DFT results

- 1T-PdSe$_2$: LDA (remark: doubtful) average Fermi velocity 5.877 10⁵ m/s
- TeS2 in R-3m: PET-OMAD-S+D3(BJ) (machine-learned potential) (remark: doubtful: it relaxed to a cell whose proportions differ from the given one's by over 8%; without LO-TO splitting) ω$_{max}$(Γ) 297 1/cm
- PbGeTe$_4$ in I422, no. 97, +0.5% (001) biaxial strain: MACE-MPA-0 (machine-learned potential) V/N 31.4 Å^3/atom
- TeOCl$_2$ in Pca2$_1$, no. 29: r²SCAN+D3(BJ) (remark: doubtful: it relaxed to a cell whose proportions differ from the given one's by over 8%) calculated band gap 3.08 eV
- ZrGe$_4$SiN$_8$ in R3m, no. 160: SCAN+rVV10 formation energy per atom -0.44 eV per atom
- PdPt$_5$Ge$_3$ in Amm2, no. 38: HISS mean density of states in a window of roughly ±0.4 eV centred on E$_F$ 0.157 states/eV per atom
- Ta$_4$Nb$_5$ in P$\bar{3}$m1, no. 164, cell parameters taken from Ta$_4$W$_5$: rSCAN mean density of states in a window of roughly ±0.2 eV centred on E$_F$ 1.204 states/eV per atom
- Cr$_2$MoSi in Ama2, no. 40: BEEF-vdW calculated band gap 0.00 eV
- HfTaGaC in P$\bar{3}$m1, no. 164, +1% (11$\bar{2}$0) biaxial strain: r²SCAN+SOC mean density of states in a window of roughly ±0.2 eV centred on E$_F$ 0.286 states/eV per atom, strain-induced change in total energy 3.365 meV per atom, average in-plane stress (σ$_{xx}$ + σ$_{yy}$)/2 (tensile > 0) 3.558 GPa
- FrRbK$_2$OBr$_2$ in I4mm, no. 107, cell parameters taken from FrRbK$_2$OI$_2$: r²SCAN (remark: without LO-TO splitting) ω$_{max}$(Γ) 280 1/cm
- CaCu$_4$P$_2$ in R$\bar{3}$m, no. 166, +0.5% (0001) biaxial strain: r²SCAN strain component in the direction normal to (0001) -0.338 %
- MnCuPtAu in Pmmm, on the lattice of MnIrPtAu: OFR2 mean density of states in a window of roughly ±0.4 eV centred on E$_F$ 0.307 states/eV per atom, max. atomic spin moment m$_s$ 4.079 μ_B
- ordered In$_{0.2}$Al$_{0.8}$P in I$\bar{4}$, no. 82: HSE06 lowest zone-centre optic mode frequency (negative when imaginary) 115.6 1/cm
- AgAuHgSiSeTe$_3$ in P1, no. 1: HSE06 average electron effective mass 0.12 m_e
- Hf$_2$V$_2$C$_3$N in Pmmm, no. 47: MS-PBEl calculated band gap 0.00 eV
- BN in F$\bar{4}$3m, no. 216, [110]–[001] shear strain: +2.25%: sX-LDA calculated band gap 5.47 eV; vs observed: unstrained BN (zincblende, F-43m): band gap = 6.4 eV (300 K)